Relaxed structures from a DFT study of interstitial H near the interface of HfO2 on Ge(001)

They can include metastable forms and reference structures, such as a clean host or a free molecule. Learned potentials proposed many of the starting structures, and made any amorphous part.

A periodic cell (Ge176H9Hf74O172, charge -1), relaxed in HSE06:
431
Lattice="11.3521 11.3521 0 -11.3521 11.3521 0 -0.0988 -0.4446 27.7928" pbc="T T T"
Ge 0.416 2.524 0.531
Ge -5.536 7.931 0.53
Ge -0.22 8.704 0.547
Ge 0.351 13.665 0.5
Ge -3.132 16.708 0.504
Ge -0.304 20.192 0.466
Ge -3.257 5.508 0.611
Ge -8.693 11.407 0.616
Ge 3.381 5.188 0.743
Ge -2.535 11.22 0.664
Ge 2.684 11.281 0.672
Ge 5.072 14.546 0.724
Ge -6.278 14.654 0.684
Ge 3.256 16.287 0.701
Ge 8.676 11.339 0.753
Ge 6.804 9.764 1.578
Ge -1.546 6.985 1.737
Ge 4.518 7.213 1.69
Ge -4.283 9.766 1.714
Ge -1.587 18.398 1.664
Ge -7.149 12.751 1.923
Ge -1.256 1.431 2.04
Ge 1.539 4.157 1.962
Ge 4.199 12.665 2
Ge 1.4 15.385 1.954
Ge 4.152 18.225 1.955
Ge 1.271 21.295 1.987
Ge 1.341 9.816 2.072
Ge -1.298 12.707 2.087
Ge 6.89 15.428 2.111
Ge -4.472 15.498 2.084
Ge 8.362 8.506 3.149
Ge -0.1 16.968 3.137
Ge -0.048 5.589 3.203
Ge 2.882 8.304 3.243
Ge -5.694 11.234 3.189
Ge -2.892 8.402 3.27
Ge 5.729 11.246 3.277
Ge -2.885 14.114 3.338
Ge 2.74 19.773 3.262
Ge 5.572 5.726 3.387
Ge 8.505 14.099 3.388
Ge 0.002 11.235 3.525
Ge 11.327 11.3 3.525
Ge -8.561 14.044 3.461
Ge 2.741 13.995 3.455
Ge 5.583 16.948 3.493
Ge -1.452 4.238 4.733
Ge 1.381 6.991 4.665
Ge 7.077 7.085 4.727
Ge -7.132 9.843 4.664
Ge 9.815 9.798 4.706
Ge 4.221 9.854 4.671
Ge -4.286 12.624 4.686
Ge -1.461 15.587 4.699
Ge 1.323 18.329 4.655
Ge 4.229 4.191 4.758
Ge -4.304 7.049 4.785
Ge -1.503 9.797 4.773
Ge 7.062 12.658 4.756
Ge 4.16 15.476 4.82
Ge -9.944 12.685 4.907
Ge 1.385 12.655 4.933
Ge 2.767 5.579 6.128
Ge -0.032 8.381 6.123
Ge 5.637 8.472 6.142
Ge -5.688 14.086 6.11
Ge -2.871 17.004 6.14
Ge 2.74 16.955 6.138
Ge -0.066 19.758 6.103
Ge -0.053 2.801 6.2
Ge -2.865 5.637 6.182
Ge -5.739 8.466 6.167
Ge -8.492 11.234 6.206
Ge 2.859 11.216 6.216
Ge 8.467 11.249 6.16
Ge -2.901 11.255 6.157
Ge 5.662 14.093 6.175
Ge -0.069 14.161 6.186
Ge 4.192 7.017 7.512
Ge -4.281 15.526 7.522
Ge 1.375 21.152 7.541
Ge -1.477 1.336 7.569
Ge -4.296 4.193 7.571
Ge 1.393 4.207 7.598
Ge -1.438 7.035 7.602
Ge 1.368 9.807 7.553
Ge -4.303 9.869 7.591
Ge 7.06 9.862 7.584
Ge -7.066 12.69 7.587
Ge -1.492 12.705 7.564
Ge 4.262 12.684 7.609
Ge 1.366 15.57 7.605
Ge -1.442 18.378 7.592
Ge 4.167 18.373 7.553
Ge -0.034 -0.104 8.948
Ge 5.613 5.589 8.916
Ge -0.048 11.258 8.94
Ge -2.864 2.789 8.988
Ge 2.836 2.768 8.971
Ge -5.742 5.61 8.962
Ge -0.023 5.617 9.009
Ge -8.588 8.416 9.012
Ge 2.773 8.392 8.965
Ge -2.844 8.488 9.005
Ge 8.505 8.476 9.003
Ge -5.676 11.278 9.033
Ge 5.676 11.265 9.016
Ge 2.826 14.143 8.979
Ge -2.871 14.155 8.988
Ge -0.035 16.98 9.035
Ge 1.4 1.318 10.318
Ge -4.301 7.044 10.323
Ge 7.038 7.019 10.303
Ge 4.2 9.818 10.329
Ge 1.372 12.696 10.306
Ge -1.404 4.181 10.404
Ge 4.223 4.211 10.413
Ge 1.356 7.04 10.45
Ge -7.142 9.845 10.381
Ge -4.237 12.713 10.416
Ge 7.089 12.715 10.4
Ge -1.432 15.543 10.429
Ge 4.211 15.575 10.447
Ge -1.418 9.896 10.471
Ge 9.938 9.878 10.472
Ge 1.343 18.4 10.495
Ge -2.841 5.68 11.715
Ge 5.588 8.374 11.725
Ge 2.789 11.271 11.677
Ge -2.874 17.048 11.748
Ge 0.033 2.705 11.776
Ge 2.728 5.579 11.848
Ge -5.714 8.416 11.762
Ge -8.567 11.28 11.761
Ge -5.684 14.117 11.787
Ge 0.013 14.068 11.793
Ge 5.654 14.102 11.805
Ge 0.003 8.483 11.94
Ge -2.764 11.394 11.896
Ge 8.549 11.375 11.852
Ge 2.745 16.965 11.899
Ge -0.021 19.842 11.995
Ge 6.981 9.929 13.019
Ge -4.109 4.107 13.086
Ge -4.307 9.95 13.089
Ge -7.176 12.733 13.145
Ge 4.124 12.692 13.114
Ge -4.12 15.451 13.113
Ge 4.17 6.969 13.221
Ge -1.344 1.397 13.339
Ge 1.326 4.154 13.28
Ge -7.149 7.038 13.251
Ge -1.445 7.009 13.293
Ge 1.482 9.968 13.277
Ge 1.306 15.515 13.279
Ge -9.882 9.952 13.362
Ge -1.287 12.737 13.419
Ge -1.523 18.401 13.355
Ge -5.452 5.664 14.297
Ge -5.519 16.953 14.343
Ge 5.451 11.164 14.429
Ge -2.282 3.319 14.541
Ge -0.554 5.1 14.497
Ge -3.121 8.375 14.498
Ge 8.037 8.382 14.529
Ge -5.832 11.231 14.466
Ge -0.564 16.482 14.5
Ge 3.139 8.739 14.586
Ge 2.649 13.93 14.615
Ge -2.275 14.683 14.555
Ge 2.653 2.575 14.66
O -4.494 7.193 14.704
O 6.703 7.159 14.703
Ge -8.109 8.823 14.651
Ge 0.258 0.211 14.819
Ge 0.368 11.505 14.88
O 4.351 9.971 15.25
O -6.963 10.098 15.269
O 1.502 1.395 15.474
H 6.253 11.858 15.541
H -5.037 11.941 15.574
O 1.589 12.731 15.566
O 3.8 14.495 15.747
H -0.089 5.361 15.914
H -0.115 16.765 15.928
O -5.428 5.213 16.012
O -7.808 14.136 16.143
O -5.538 16.566 16.077
O -2.729 3.017 16.218
O -8.606 8.415 16.231
O 2.517 8.382 16.157
O -3.224 8.792 16.23
O 7.577 8.912 16.161
O -2.741 14.445 16.236
O 3.008 5.531 16.338
O -0.32 10.757 16.271
O 10.856 11.022 16.271
O 3.136 17.067 16.328
O -2.794 5.903 16.7
O -2.928 17.373 16.693
Hf -4.637 7.08 16.843
Hf 6.54 7.147 16.885
O -0.029 7.832 17.023
O -6.144 8.192 17.14
O 4.829 7.943 17.323
Hf 1.893 6.821 17.399
O -9.217 10.645 17.417
O 4.25 11.997 17.396
Hf 4.06 15.712 17.38
Hf -3.848 4.157 17.46
Hf 4.06 9.765 17.545
O 2.11 10.564 17.536
O -6.972 11.936 17.52
O -3.211 11.874 17.506
O -5.543 14.411 17.542
O 5.782 14.374 17.478
Hf -3.819 15.599 17.498
Hf 2.114 18.302 17.537
O 0.445 19.407 17.458
Hf 3.998 4.327 17.555
O 8.087 11.873 17.566
O -1.653 20.209 17.614
Hf -8.863 12.624 17.653
Hf -7.271 9.74 17.759
O 0.329 5.565 17.905
O 6.026 10.336 17.882
Hf 2.363 12.54 17.88
O 2.269 14.589 17.882
O 0.322 17.045 17.913
Hf 0.331 9.612 17.96
Hf 6.158 12.465 18.015
Hf -1.41 18.255 18.032
Hf 0.185 21.342 17.953
O 2.192 3.265 18.145
Hf -3.263 9.836 18.064
Hf 8.059 9.86 18.09
O -5.147 10.365 18.147
Hf -5.066 12.519 18.092
Hf -1.432 6.597 18.23
O -5.444 5.645 18.351
O -5.382 16.959 18.446
O -3.575 7.713 18.537
Hf -1.585 12.786 18.54
O 0.443 1.016 18.578
Hf -1.68 1.497 18.596
O 7.608 7.771 18.563
O -1.422 10.673 18.663
O 0.462 12.507 18.664
O -8.465 8.288 18.836
O -0.914 3.383 18.899
O 2.887 5.634 18.874
O 1.924 8.271 18.858
O -3.344 14.009 18.934
O 7.957 14.067 18.941
O -0.883 14.76 18.864
O 2.865 16.846 18.871
O -3.001 5.216 18.984
O -2.817 16.612 19.009
O 9.827 10.801 19.11
Hf 0.962 15.549 19.088
O -1.085 8.329 19.229
Hf 0.865 4.19 19.315
O 3.986 9.836 19.597
O -8.467 12.451 19.747
O -10.341 10.061 19.836
O -7.099 10.093 19.812
Hf -4.511 6.443 19.944
O 5.677 12.225 19.91
O 2.8 12.395 19.884
O -7.087 15.007 19.887
O 0.657 10.216 20.022
O -5.414 12.298 20.029
O 4.245 14.998 19.965
Hf -4.455 17.813 19.973
O -1.121 18.427 19.973
O -3.377 10.056 20.137
O 7.548 10.24 20.068
O -1.004 5.777 20.17
Hf -2.316 15.184 20.416
Hf -2.285 3.952 20.469
O -1.645 1.569 20.645
O 5.974 8.127 20.614
O -5.299 8.152 20.603
Hf -10.29 12.049 20.59
O -1.37 12.781 20.59
Hf 2.408 9.034 20.713
Hf -8.678 9.086 20.735
Hf -1.447 9.685 20.678
O 1.183 14.279 20.705
O 1.097 2.72 20.846
Hf 3.457 5.359 20.829
Hf 5.645 10.215 20.766
Hf 0.938 12.229 20.841
Hf 3.407 16.693 20.841
Hf -5.327 10.243 20.902
Hf -6.921 13.325 20.903
O 1.24 16.841 20.877
O 1.334 5.284 21.011
Hf 4.402 13.364 21.005
Hf 9.194 10.742 21.133
O -3.482 5.421 21.342
O 3.316 7.292 21.343
O -3.53 16.599 21.296
O -5.973 5.714 21.436
O 3.374 18.616 21.38
O 5.385 5.739 21.515
O -0.904 15.893 21.63
Hf -0.346 18.096 21.719
O -1.958 8.144 21.889
O -1.964 20.324 21.943
O -0.909 3.965 22.029
Hf -0.463 6.477 21.999
O 0.731 8.196 21.971
O -9.308 10.797 21.995
O -3.351 3.075 22.115
O 4.085 9.496 22.079
O 1.883 10.759 22.089
O -3.157 14.284 22.129
O 0.888 19.657 22.102
O -7.162 9.458 22.195
O -0.686 10.829 22.241
O 10.946 11.321 22.163
O 5.271 11.687 22.346
Hf -6.209 7.671 22.441
Hf 5.099 7.697 22.434
O -5.987 11.617 22.432
O 3.116 4.303 22.52
O -3.368 11.411 22.484
O 8.167 11.718 22.534
O -8.17 13.063 22.494
O 3.059 13.071 22.461
O -5.94 14.333 22.475
Hf 0.848 15.252 22.482
Hf 1.09 3.8 22.631
Hf -1.959 12.691 22.599
O 5.213 14.496 22.63
O 2.861 15.766 22.567
O 6.633 9.343 22.739
Hf -4.627 4.491 22.771
O -4.643 9.159 22.834
Hf -4.572 15.742 22.771
Hf -1.728 2.022 22.893
O 0.256 13.214 22.866
O -1.843 18.047 23.13
O 6.819 6.787 23.328
Hf 0.536 21.227 23.328
O -4.651 6.615 23.416
Hf 0.581 9.651 23.418
Hf -7.773 11.164 23.379
Hf 3.484 11.195 23.393
O 0.735 5.652 23.516
O -1.842 6.268 23.513
O 0.28 2.127 23.557
Hf 8.357 8.372 23.558
O 0.372 16.974 23.622
Hf -3.013 8.057 23.716
Hf 6.646 11.186 23.915
Hf -7.454 14.453 23.936
Hf -4.655 11.069 24.024
Hf 3.636 14.538 24.007
O 2.452 9.573 24.232
O -9.02 9.766 24.303
O -6.805 7.434 24.36
O 4.618 7.351 24.394
O -1.027 8.848 24.418
O -1.066 20.497 24.416
O -1.99 3.391 24.516
O -1.372 14.699 24.479
O -6.159 15.926 24.548
O -1.601 12.203 24.605
O 1.589 14.911 24.553
O -3.623 16.041 24.562
Hf -1.641 16.714 24.626
O 1.978 3.642 24.667
O 4.875 10.431 24.708
O 9.293 12.35 24.694
O -4.177 4.542 24.773
O -6.448 10.372 24.782
O 2.744 12.647 24.831
O -3.303 9.816 24.942
O 7.933 9.948 24.95
O -8.2 12.689 24.928
O -4.201 12.871 24.887
Hf 0.694 13.005 24.911
O 4.585 16.042 24.929
O 6.635 12.921 24.965
O 0.412 10.951 25.058
O -11.059 11.228 25.094
Hf -2.128 5.316 25.24
Hf 6.203 6.185 25.179
Hf 1.16 1.697 25.332
Hf -5.419 6.208 25.345
O -3.151 18.534 25.421
Hf 1.435 5.62 25.497
O -3.342 6.97 25.525
Hf 1.399 16.97 25.493
Hf -7.784 8.789 25.604
Hf 3.661 8.77 25.596
Hf -1.509 10.416 25.63
Hf 9.751 10.661 25.646
O 2.144 18.733 25.741
O 2.236 7.382 25.786
Hf -2.592 13.628 25.786
Hf 8.21 13.669 25.814
O -0.437 17.074 26.147
O -0.391 5.648 26.156
O 5.695 7.907 26.576
O -0.356 13.479 26.637
O -0.153 2.49 26.679
O -6.219 7.751 26.694
O 2.597 4.825 26.929
O 2.416 16.079 26.943
H 0.275 19.384 26.945
O -2.824 4.081 27.023
O -2.662 11.735 26.951
Ge 7.738 7.702 27.134
H 0.384 7.847 27.056
O 8.52 11.957 27.063
H -5.883 13.806 27.074
H 5.464 13.75 27.099
O 3.306 9.837 27.238
O -8.104 9.89 27.244
O -2.681 15.032 27.189
O -4.341 17.264 27.262
H 5.394 7.704 27.488
O -1.419 9.606 27.625
O 9.896 9.827 27.628
O -9.807 12.244 27.59
O -4.726 6.021 27.659
O 1.469 12.041 27.732
